Computed values

## NaLi<sub>2</sub>BiBr<sub>6</sub> (space group R3), neutral Li monovacancy (V<sub>Li</sub>) (site 2 of 2), relative to the pure elements, supercell of 40 atoms
DFT (PBEsol) results
energy of formation: 3.87 eV

## Ge<sub>2</sub>Si<sub>3</sub>C<sub>2</sub> (space group Cm), neutral C monovacancy (V<sub>C</sub>) (site 2 of 4), relative to the pure elements, supercell of 42 atoms
rMS-RPBEl results
remark: doubtful: it includes the strain energy of another functional's geometry
energy of formation: -0.48 eV

## BaCaZnTe3 (space group Cmcm), neutral Te vacancy (6-fold site), 36-atom cell, from the pure elements
hybrid DFT (HSE06) results
energy of formation: 3.29 eV

## MnPdNi<sub>4</sub> (space group F-43m), neutral Ni antisite on the Pd site (Ni<sub>Pd</sub>), relative to the pure elements, supercell of 24 atoms
DFT (r2SCAN) results
remark: doubtful
energy of formation: 0.59 eV

## LaCoIn5 (space group P4/mmm), neutral In-on-Co antisite, 28-atom cell, from the pure elements
DFT-LDA results
remark: doubtful: it includes the strain energy of another functional's geometry
energy of formation: 0.39 eV

## Fe<sub>15</sub>Pd (space group Pm-3m), neutral Fe monovacancy (V<sub>Fe</sub>) (site 4 of 4), 32-site supercell, μ_Fe at the Fe-rich limit
PET-OMat-S (machine-learned potential) results
energy of formation: 2.02 eV

## Bi2Sb2SeTe5 (space group C2/m), neutral F interstitial, 30-atom cell, from the pure elements
r2SCAN+D3(BJ) results
remark: doubtful: it includes the strain energy of another functional's geometry
energy of formation: -2.18 eV

## PdRh2S4 (space group I41/amd), neutral Rh vacancy, 28-atom cell, from the pure elements
hybrid DFT (HSE06) results
remark: doubtful: it includes the strain energy of another functional's geometry
energy of formation: 3.89 eV